hydrogen interstitial (H_i) in low-density amorphous InGaZnO4, density 4.75 g/cc (168-atom sample no. 2) was studied in HSE06 + transition-state theory with r2SCAN prefactors (remark: a learned potential made the glass; the activation energy is too high, to judge by measurements), where its log10 of the defect diffusivity in cm²/s, charge +1, 100 °C equals -23.8, its log10 of the defect diffusivity in cm²/s, charge +1, 200 °C equals -19.0, its log10 of the defect diffusivity in cm²/s, charge +1, 300 °C equals -15.9 and its log10 of the defect diffusivity in cm²/s, charge +1, 400 °C equals -13.8.